{"compound": "bare Ru(0001) surface", "system": "(ethylcyclopentadienyl)(pyrrolyl)ruthenium adsorbed on a full inhibitor layer of acetylacetone (enol) (bound by Hacac → C5H7O2* + ½ H2; 2.5 per nm²), less one molecule per cell,, 1.57 nm² supercell", "method": "r2SCAN+rVV10", "shortest N–Ru distance between the molecule and the surface (N in the molecule, Ru in the surface) [Å]": 2.23, "precursor Ru height above the top non-hydrogen atom of the undisturbed layer [Å]": 1.6, "adsorbate net charge from Bader analysis [e]": 0.05}